[DFT-HSE06] rutile TiO2 (P42/mnm), Zn on Ti's site, charge -1, spin 1/2, about Cs symmetry, nucleus: Ti with 6 O at 1.83 to 2.09 Å, 2.09 Å from the atom with the most spin (remark: this charge is never the stable one): principal ⁴⁷Ti hyperfine value (smallest in size) = 3.06 MHz, principal ⁴⁷Ti hyperfine value (middle in size) = 3.48 MHz, principal ⁴⁷Ti hyperfine value (largest in size) = 3.75 MHz, core-polarization part of the isotropic ⁴⁷Ti hyperfine coupling = -0.94 MHz
[DFT-HSE06] o-hafnia (Pca21), Ti incorporated on the Hf sublattice (Ti_Hf), charge -1, spin 1/2, about C1 symmetry, nucleus: Ti with 7 O at 2.03 to 2.39 Å, part of the defect and with the most spin (remark: transition-metal guests' couplings missed their lab check; much of the isotropic part may be the PAW potential's error; the electron may be partly the host's own; the orbital term is left out, and may be large): principal ⁴⁷Ti hyperfine value (smallest in size) = 20.4 MHz, principal ⁴⁷Ti hyperfine value (middle in size) = 32.7 MHz, principal ⁴⁷Ti hyperfine value (largest in size) = 80.1 MHz, core-polarization part of the isotropic ⁴⁷Ti hyperfine coupling = 62.1 MHz